DFT results

CoNi₂Fe (space group I-4m2, No. 119) was studied in DFT-PBEsol, where its net magnetization equals 1.35 μB/atom.
A sheet of NiO (+1% biaxial strain in its plane) was studied in DFT-PBE, where its D(E) averaged from about 0.2 eV below to about 0.2 eV above E_F equals 0.703 states/eV per atom, its degree of spin polarisation around E_F equals -47.86 %, its largest local magnetic moment (spin contribution) equals 0.908 μB, its strain-induced change in total energy equals 4.374 meV atom⁻¹ and its mean normal membrane stress (tension positive) equals 1.849 N/m.